Simulation summary

At the r2SCAN meta-GGA level, IrCdSr2O6 (P2_1/c) shows a site magnetic moment (max.) of 1.17 μ_B, a saturation magnetic polarisation J_s of 0.00 T and an E(lowest non-FM order) − E(FM) of -17 meV per magnetic atom.
At the r2SCAN+rVV10 level, Zn2MgS3 (Cmc2_1) shows a mass density of 3.41 g/cm^3, an energy relative to competing phases of 27 meV per atom and a cohesive energy of 3.58 eV atom⁻¹.
According to HSE06 hybrid DFT, HfAg2Ba2Se5 (C2/m) has a calculated smallest direct gap of 1.28 eV.
According to r2SCAN meta-GGA, the (01-18) surface of Zr3TiN4 (R-3m) has a specific surface energy of 1.51 J m⁻².